Compound & Space group & Case & Method & Calculated band gap [eV] \\
\hline
Cd4MgHgSe4Te2 & Pmn21 & 2 + 2 superlattice & MS2 & 0.7 \\